TiC (space group Fm-3m), interstitial Ar, another low site, Ar takes a site of C and pushes that atom out, Ar next to 6 Ti and 13 C, host C displaced off the lattice sites, 0.06 Å from the nearest ideal C site by r2SCAN -> closest Ar-Ti contact 2.44 Å, closest Ar-C contact 2.75 Å